DFT results

- Ni3Sb (space group Pmmn): DFT-PBEsol computed band gap 0.00 eV
- monoclinic MoRu2 (space group C2/m, No. 12): r2SCAN, from the Fermi surface mean plasma frequency 5.55 eV
- orthorhombic DyFe4Si2 (space group Pnnm, No. 58): DFT-r2SCAN density 7.41 g/cm³, energy above competing phases 20 meV/atom, states at Fermi level 0.42 per eV per atom
- AlSI (space group Pca21): DFT-HSE06 computed least direct gap 4.21 eV
- CuAl2-type Ta2Ni(301) surface (space group I4/mcm, No. 140), nonmagnetic calculation: DFT-r2SCAN work function 4.03 eV
- calcite-type VBO3 (space group R-3c): DFT-HSE06 computed least direct gap 2.90 eV, density 4.08 g/cm³, energy above competing phases -32 meV/atom
- triclinic Rb2Sb2Te5 (space group P-1, No. 2): r2SCAN+rVV10 magnetic moment 0.00 μB/atom
- trigonal Ti3TaGe2C2 (space group P3m1, No. 156): DFT-r2SCAN bulk modulus 181 GPa
- CeFe3B2 (space group Cmmm): DFT-r2SCAN volume 11.5 Å³/atom
- tetragonal strontium peroxide (space group I4/mmm, No. 139): r2SCAN+rVV10 magnetic moment 0.00 μB/atom
- In2GeI8 (space group C2/m): r2SCAN+rVV10 bulk modulus 10 GPa
- trigonal CaMg2P2 (space group P-3m1, No. 164): AFQMC on cohesion (with the RPA's size correction) cohesive energy by AFQMC 3.518 eV per atom, share of the cohesive energy that comes from correlation 37 %
- orthorhombic MgCrVO4 (space group Imma, No. 74), start: r²SCAN: DFT (r2SCAN) band gap of the r2SCAN run from which G0W0 starts 0.58 eV
- alpha-tin monosulfide: diffusion Monte Carlo on cohesion (with LDA's fixed nodes) cohesive energy by diffusion Monte Carlo 3.63 eV per atom [experiment: cohesive energy = 682 kJ/mol (heats of formation)]
- monoclinic Mg2NbN3 (space group C2/c, No. 15): DFT-r2SCAN bulk modulus 155 GPa
- hexagonal Pt2TlBi(11-20) surface (space group P-6m2, No. 187): r2SCAN+rVV10 surface energy 1.04 J/m2
- hexagonal Li4MgGe (space group P6/mmm, No. 191): DFT-r2SCAN magnetic moment 0.00 μB/atom
- orthorhombic Sc2FeRu2Rh3B2 (space group Pbam, No. 55): DFT-r2SCAN volume 13.0 Å³/atom
- monoclinic Ti5Sn(100) surface (space group P2_1/m, No. 11): DFT-r2SCAN surface energy 1.67 J/m2
- CaCo2Si2 (space group I4/mmm): the RPA on the bulk modulus (on r2SCAN's orbitals) bulk modulus by the RPA 112 GPa
- FeGe (space group C2/m), (20-1) surface: DFT-r2SCAN surface energy 1.16 J/m2
- orthorhombic SrAuGa(121) surface (space group Imm2, No. 44): DFT-r2SCAN surface energy 0.76 J/m2
- orthorhombic Cs2SiP2 (space group Ibam, No. 72): DFT-HSE06 computed least direct gap 2.42 eV
- tetragonal Sr5Bi2O2 (space group P4/mmm, No. 123): r2SCAN+rVV10 magnetic moment 0.00 μB/atom
- BaCr2O4 (space group Pmmn): DFT-HSE06 formation energy -2.53 eV/atom
- monoclinic Sc6Sb5Se (space group C2/m, No. 12): DFT-r2SCAN volume 24.6 Å³/atom
- MgCu4Sn-type LaMgNi4(210) surface: DFT-r2SCAN surface energy 1.53 J/m2
- trigonal Sr6N3HBr2 (space group P-3m1, No. 164): DFT-HSE06 computed band gap 2.91 eV
- orthorhombic La2InN (space group Cmcm, No. 63): DFT-r2SCAN formation energy -1.07 eV/atom
- hexagonal Sc2ZnN (space group P6_3/mmc, No. 194): DFT-r2SCAN computed band gap 0.00 eV
- monoclinic Si2BP(10-1) surface (space group Cc, No. 9): r2SCAN+rVV10 (remark: may be polar) surface energy 1.69 J/m2
- CaSnF6 (space group R-3): r2SCAN+rVV10 magnetic moment 0.00 μB/atom